Calculated properties

cyclo[CH2CH2CHCHCH2CHCHCH]* + * → cyclo[CH2CHCHCH2CHCHCHCH]* + H* over Rh(100) by RPBE//rev-vdW-DF2 => ETS − EIS, with the adsorbed reactant as initial state 0.37 eV
α-H elimination from adsorbed CpRu(CO)2(C2H5) to CpRu(CO)2(CHCH3)* + H* on Ru(0001) precovered with 5.0 C2H5/nm², A = 1.59 nm² by rev-vdW-DF2 (remark: this method missed its lab check on clean surfaces' barriers; the layer rearranges into a higher form than its reference, and a lower one may exist; the search may have missed a lower arrangement of the layer) => ETS − EIS, with the adsorbed reactant as initial state 0.59 eV
CCHCHCC* dissociation into CCHCHC* and C* on Ir(100) by RPBE//rev-vdW-DF2 => ETS − EIS, with the adsorbed reactant as initial state 1.35 eV
surface decomposition of N,N′-dimethylacetamidinate (Me-amd*) to CH3NC(CH3)NCH2* + H* on Co/Si-terminated CoSi2(110), Me-amd: N,N'-dimethylacetamidinate by r2SCAN+rVV10//rev-vdW-DF2 (remark: the same calculation in rev-vdW-DF2 missed its lab check) => ETS − EIS, with the adsorbed reactant as initial state 0.91 eV
the reaction AlH2(hfac)* → AlH2* + hfac* on Al/Cu-terminated θ-CuAl2(101), hfac: hexafluoroacetylacetonate by RPBE//rev-vdW-DF2 (remark: the saddle has no imaginary mode on a rigid slab; the surface itself rearranges; the barrier may be too low, as DFT didn't follow the whole path; DFT didn't follow the whole path) => ETS − EIS, with the adsorbed reactant as initial state 1.11 eV, energy of the activated complex relative to the reactant in the gas phase 0.81 eV
decomposition of surface-bound CCHCHCHCO to surface-bound CCHCHCHC and oxygen adatom on Pt(111) by r2SCAN+rVV10//rev-vdW-DF2 (remark: the same calculation in rev-vdW-DF2 missed its lab check) => ETS − EIS, with the adsorbed reactant as initial state 2.38 eV
the reaction MoO2(acac)2* → MoO(acac)2* + O* on Mo(111), acac: acetylacetonate by rev-vdW-DF2 (remark: this method missed its lab check; only an estimate, as no saddle converged) => ETS − EIS, with the adsorbed reactant as initial state 0.50 eV, energy of the activated complex relative to the reactant in the gas phase -6.48 eV
CH3C(C)C(C)CH3* → CH3C(C)C(C)CH2* + H* on Al/Ru-terminated RuAl(110) by optB88-vdW//rev-vdW-DF2 (remark: the same calculation in rev-vdW-DF2 missed its lab check) => ETS − EIS, with the adsorbed reactant as initial state 1.14 eV